Simulation summary

BiSbSeTe2 (#166) / r²SCAN+D3(BJ) / hole effective mass mh* harmonically averaged over directions 0.145 m₀
Cs2HgSnTe4 (#121) / HSE06 / calculated electronic band gap 1.52 eV
Ga3P2As (#146), Sb_As defect (site 1 of 2), 1/4 substitution / r2SCAN / length of lattice vector a 6.783 Å / cell parameter along the c axis 19.39 Å / mean distance between the dopant and its 4 nearest neighbours 2.574 Å / per-atom volume change ΔV/V0 2.071 %
Y6RuI10 (P-1), neutral Ru-on-I antisite (site 2 of 5), 34-atom cell / r²SCAN50 / net spin magnetisation per cell 3 Bohr magnetons / maximum spin magnetic moment on a single atom 0.768 Bohr magnetons
InGaAl4As6 (#8) / GAM / volume 25.2 A^3/atom
Ca2Rh3As (#166), V_As^{0} defect, vs. pure elements, 24 atoms/cell / PET-MAD-S 1.6 (machine-learned potential) / defect formation energy 4.17 eV
Ta3Ni (#223), V_Ta^{0} defect, 32-atom simulation cell, Ni-rich chemical potentials / SevenNet-l3i5 (machine-learned potential) / defect formation energy 1.93 eV
HfZrCTe (#164) / PBEsol / K0 152 GPa
rutile germanium oxide, Rh_Ge defect, 1/8 substitution / r2SCAN / length of lattice vector a 4.420 Å / cell parameter along the c axis 2.905 Å / mean distance between the dopant and its 6 nearest neighbours 1.959 Å / per-atom volume change ΔV/V0 1.652 %
WCo4Al (#164), (10-10) surface, 12.0 Å slab / HSE06 / DOS within ~0.2 eV of EF 0.231 states/eV per atom / spin polarization near the Fermi level 16.87 % / maximum spin magnetic moment on a single atom 2.212 Bohr magnetons
Y3Zn (#123), Ga_Zn defect, 1/8 substitution / HISS / DOS within ~0.4 eV of EF 0.888 states/eV per atom
Hf4IrAu (#123), (110) surface, 6.8 Å slab / PBEsol / DOS within ~0.2 eV of EF 1.067 states/eV per atom
β-PdCu, Na_Cu defect, 1/16 substitution / PBEsol (remark: doubtful: the average over energy may be far from the value at the Fermi level itself, and can even change the other way) / DOS within ~0.4 eV of EF 1.060 states/eV per atom
Ca2HfPbO6 (#14), (010) surface, 11.6 Å slab / HSE06 / average nearest-neighbour interatomic distance 2.095 Å / film thickness (nucleus to nucleus) 10.77 Å / shortest interatomic distance 1.933 Å
CaAuGa (#12) / SCAN+rVV10 (remark: doubtful: it includes the strain energy of another functional's geometry) / formation energy -0.85 eV per atom
CaPd4Bi2 (#136), Hf_Ca defect, 1/4 substitution / LDA (remark: doubtful: it includes the strain energy of another functional's geometry) / ΔE_sub 1.02 eV
Ac4Ag4O4SeS3 (#107) / MACE-MPA-0 (machine-learned potential) / formation energy -2.06 eV per atom
TaV2Si6 (#21), Vac_Ta^{0} defect, 36 atoms per supercell / HSE06 / DOS within ~0.4 eV of EF 0.286 states/eV per atom
Pd3S (Cmcm) / optB88-vdW / DOS within ~0.4 eV of EF 0.571 states/eV per atom
VMo4 (#12), (001) surface, 8.0 Å slab / HSE03 / DOS within ~0.2 eV of EF 0.610 states/eV per atom
TiV2Ir (#40), (110) surface, 5.9 Å slab / r2SCAN / DOS within ~0.2 eV of EF 1.201 states/eV per atom
Na2AlScTeSe3 (#12) / r2SCAN / formation energy -1.36 eV per atom
Co8Ga (I4/mmm) / PBEsol+DMFT / largest lasting magnetic moment of any d shell in the paramagnetic regime 0.706 Bohr magnetons / largest instantaneous d-electron local moment 1.578 Bohr magnetons
Ba2SrFe2PbO9 (P-3m1) / BLYP (remark: doubtful: it includes the strain energy of another functional's geometry) / formation energy -1.86 eV per atom
ZrTa3C4 (#12), W_Ta defect (site 1 of 2), x_W = 8.33% / r2SCAN / DOS within ~0.4 eV of EF 0.291 states/eV per atom
ordered ZnSn0.25Ge0.75N2 (#1) / r2SCAN / electron effective mass m* 0.17 m₀
ZrCr5MoP4 (#38) / PBEsol / volume 12.6 A^3/atom
BaAgTeF (#129), Li_Ag defect, 1/8 substitution / r2SCAN / length of lattice vector a 4.542 Å / cell parameter along the c axis 9.712 Å / mean distance between the dopant and its 8 nearest neighbours 3.045 Å / per-atom volume change ΔV/V0 -0.101 %
BaMg6Ag2 (#123), V_Ag^{0} defect, 36 atoms per supercell / r²SCAN+SOC / DOS within ~0.4 eV of EF 0.486 states/eV per atom
Sr3Nb2O7 (I4/mmm), neutral Nb vacancy, 24-atom cell / PBEsol / DOS within ~0.4 eV of EF 0.406 states/eV per atom
CaScTiPt2 (#119), (100) surface, 6.6 Å slab / r2SCAN / specific surface energy 1.41 J/m^2
In2Ag2Au2BiSb (#38) / r2SCAN / volume 22.6 A^3/atom